{"formula": "Mo3VSe3Te5", "sg": "No. 156", "xc": "r2SCAN+rVV10", "heat of formation [eV/atom]": -0.47}